Simulation summary

Neutral Vac_Sb in trigonal FeBa3Sb2O6 (P-3m1) (36-atom cell) was studied in DFT (r2SCAN) (remark: not the ground state), where its mean outward relaxation of the nearest neighbours around the defect equals 0.277 Å and its greatest distance moved by any host atom equals 0.312 Å.
Within DFT (r2SCAN), a neutral Zr-on-Hf antisite in Y2HfZrN4 (P2/m) (32-atom cell) is found to have a mean outward relaxation of the nearest neighbours around the defect of 0.033 Å and a greatest distance moved by any host atom of 0.034 Å.
Neutral Vac_Mg in cubic Cu4TiMg (F-43m) (24-atom cell) was studied in DFT (r2SCAN), where its mean outward relaxation of the nearest neighbours around the defect equals -0.067 Å and its greatest distance moved by any host atom equals 0.331 Å.
Neutral Vac_O (site 1 of 3) in orthorhombic Al2SnO4 (Ama2) (42-atom cell) was studied in hybrid DFT (HSE06), where its mean outward relaxation of the nearest neighbours around the defect equals -0.233 Å and its greatest distance moved by any host atom equals 0.258 Å.
Within DFT (r2SCAN), neutral Vac_Ge (site 3 of 8) in monoclinic Sn5Ge8C (Cm) (42-atom cell) is found to have a mean outward relaxation of the nearest neighbours around the defect of -0.590 Å and a greatest distance moved by any host atom of 1.837 Å.
A neutral Al vacancy in Fe3Al2Si (P63/mmc) (36-atom cell) was studied in DFT-PBEsol, where its mean outward relaxation of the nearest neighbours around the defect equals -0.027 Å and its greatest distance moved by any host atom equals 0.287 Å.
Neutral Cd_Zn in rhombohedral ordered Cd0.5Zn0.5In2O4 (R3m) (56-atom cell) was studied in DFT (r2SCAN), where its mean outward relaxation of the nearest neighbours around the defect equals 0.143 Å and its greatest distance moved by any host atom equals 0.157 Å.
Neutral Ga_Ca in tetragonal Ga4NiRh3Ca2 (P-4m2) (30-atom cell) was studied in DFT (r2SCAN), where its mean outward relaxation of the nearest neighbours around the defect equals -0.069 Å and its greatest distance moved by any host atom equals 1.250 Å.
Neutral Vac_O (site 4 of 4) in monoclinic sodium manganate(VII) (P21/c) (24-atom cell) was studied in DFT (r2SCAN), where its mean outward relaxation of the nearest neighbours around the defect equals 1.102 Å and its greatest distance moved by any host atom equals 1.138 Å.
Neutral Vac_S (site 6 of 7) in monoclinic W3TaS7Se (Pm) (24-atom cell) was studied in r2SCAN+D3(BJ), where its mean outward relaxation of the nearest neighbours around the defect equals -0.035 Å and its greatest distance moved by any host atom equals 0.043 Å.
Neutral Vac_Ag in monoclinic AgAu2Te4 (C2/c) (28-atom cell) was studied in DFT (r2SCAN), where its mean outward relaxation of the nearest neighbours around the defect equals -0.106 Å and its greatest distance moved by any host atom equals 0.136 Å.
Within DFT (r2SCAN), neutral Vac_Te (site 2 of 3) in monoclinic ordered Mg0.5Zn0.5S0.25Te0.75 (Pm) (32-atom cell) is found to have a mean outward relaxation of the nearest neighbours around the defect of -0.243 Å and a greatest distance moved by any host atom of 0.899 Å.
Within DFT (r2SCAN), neutral Va_V in cubic VTl2F6 (Fm-3m) (36-atom cell) is found to have a mean outward relaxation of the nearest neighbours around the defect of 0.338 Å and a greatest distance moved by any host atom of 0.616 Å.
Neutral In_Mg in hexagonal InMg3 (P63/mmc) (24-atom cell) was studied in DFT (r2SCAN), where its mean outward relaxation of the nearest neighbours around the defect equals 0.013 Å and its greatest distance moved by any host atom equals 0.087 Å.
Within DFT (r2SCAN), neutral Vac_Nb in tetragonal NbTa2Hf2C5 (I4/mmm) (50-atom cell) is found to have a mean outward relaxation of the nearest neighbours around the defect of 0.097 Å and a greatest distance moved by any host atom of 0.154 Å.
Within DFT (r2SCAN), a neutral Y vacancy in YCu4P2 (P42/mnm) (28-atom cell) is found to have a mean outward relaxation of the nearest neighbours around the defect of -0.015 Å and a greatest distance moved by any host atom of 0.046 Å.
Neutral Vac_S (site 4 of 6) in trigonal ordered W0.75Mo0.25S1.5Te0.5 (P3m1) (36-atom cell) was studied in r2SCAN+D3(BJ), where its mean outward relaxation of the nearest neighbours around the defect equals -0.011 Å and its greatest distance moved by any host atom equals 0.060 Å.
Within DFT (r2SCAN), neutral Va_Ti (site 3 of 4) in rhombohedral Al2VTi4C3 (R3m) (40-atom cell) is found to have a mean outward relaxation of the nearest neighbours around the defect of 0.079 Å and a greatest distance moved by any host atom of 0.080 Å.
Within DFT (r2SCAN), neutral Vac_La (next to 6 Se) in trigonal La3Se2S (P-3m1) (24-atom cell) is found to have a mean outward relaxation of the nearest neighbours around the defect of 0.007 Å and a greatest distance moved by any host atom of 0.035 Å.
Within DFT (r2SCAN), neutral Vac_Cu (next to 10 Cu and 2 Rh) in cubic Cu7Rh (Fm-3m) (32-atom cell) is found to have a mean outward relaxation of the nearest neighbours around the defect of -0.022 Å and a greatest distance moved by any host atom of 0.042 Å.
Within DFT (r2SCAN), neutral Hf_Rh in hexagonal Al3Rh2Hf3 (P-62m) (24-atom cell) is found to have a mean outward relaxation of the nearest neighbours around the defect of 0.077 Å and a greatest distance moved by any host atom of 0.138 Å.
A neutral Ag vacancy in BaAgAuS2 (C2/m) (30-atom cell) was studied in DFT (r2SCAN), where its mean outward relaxation of the nearest neighbours around the defect equals -0.011 Å and its greatest distance moved by any host atom equals 0.210 Å.
Neutral Vac_Ni (site 1 of 4) in monoclinic Ni7Pd3 (C2/m) (30-atom cell) was studied in DFT-PBEsol, where its mean outward relaxation of the nearest neighbours around the defect equals -0.020 Å and its greatest distance moved by any host atom equals 0.112 Å.
A neutral N vacancy (next to 6 Sc) in YSc2N3 (P-3m1) (24-atom cell) was studied in DFT (r2SCAN), where its mean outward relaxation of the nearest neighbours around the defect equals 0.073 Å and its greatest distance moved by any host atom equals 0.073 Å.